Calculated properties

crystal  symmetry  case  theory  remark  interatomic distance of the most elongated Ti-Al neighbor pair at 22.5% strain in tension [Å]  interatomic distance of the most elongated Ti-Al neighbor pair at 25% strain in tension [Å]  interatomic distance of the most elongated Ti-Al neighbor pair at 27.5% strain in tension [Å]  interatomic distance of the most elongated Ti-Al neighbor pair at 30% strain in tension [Å]  interatomic distance of the most elongated Ti-Al neighbor pair at 32.5% strain in tension [Å]
TiAl3  I4/mmm  D022 structure, in tension along [001], other stresses relaxed  DFT (r2SCAN)  past the first instability in r2SCAN  3.228  3.271  3.314  3.358  3.402